Computed values

reaction Mo(CH2CHCH2)Cp(CO)2* + H* → MoCp(CO)2* + CH3CHCH2* on Mo(110) precovered with 11.4 H per nm², cell cross-section 1.75 nm^2 by RPBE//rev-vdW-DF2 (remark: an adsorbed state may be short-lived; the path may rise further; only an estimate, as no saddle converged) -> ΔE‡ from the separately adsorbed reactants 2.30 eV
the reaction acac* + N2H4* → Hacac* + NH2NH* on Ru(10-15), Hacac: acetylacetone (enol), acac: acetylacetonate by r²SCAN+rVV10//rev-vdW-DF2 (remark: the same calculation in rev-vdW-DF2 missed its lab check) -> ΔE‡ from the separately adsorbed reactants 0.65 eV
reaction NH3* + F* → NH2* + HF* on the Ir(111) surface by RPBE//rev-vdW-DF2 (remark: a lower minimum lies just before the saddle) -> ΔE‡ from the separately adsorbed reactants 0.76 eV
reaction Rh(EtCp)(chd)* + O* → Rh(EtCp)* + cyclo[CH(O)CH2CH2CHCHCH]* on Rh(111), chd: 1,3-cyclohexadiene by rev-vdW-DF2 (remark: this method missed its lab check; the path may rise further; only an estimate, as no saddle converged) -> ΔE‡ from the separately adsorbed reactants 0.79 eV